the gas-phase ion-pair formation e⁻ + Fe(OH) → Fe⁺ + OH⁻ + e⁻ | B2GP-PLYP-D3(BJ)//ωB97X-D3(BJ) (remark: not checked against measurements; a ground state's spin is unsure) | 0 K thermochemical threshold energy: 9.39 eV
gas-phase electron-impact dissociative ionization e + Zn(NCO)2 → Zn(NCO)⁺ + NCO + 2e | ωB97M-V//ωB97X-D3(BJ) (remark: not checked against measurements) | 0 K thermochemical threshold energy: 13.26 eV